Simulation summary

Compound	Case	Theory	Remark	Energy of the final state relative to the neutral dangling bond alone and H2O in the gas [eV]
a Ge dangling bond (backed by two Ge and one Si) near the interface of SiO2 on relaxed Si0.25Ge0.75(001)	0.5 Å into the Si0.25Ge0.75 from interface 2, total charge 0, reaction: Ge• + H2O → Ge-OH + H	HSE06	one path at one site in one model; the released atom ends up bonded, not free; an end point may not be fully relaxed; the path dips below its end; not checked against measurements	1.55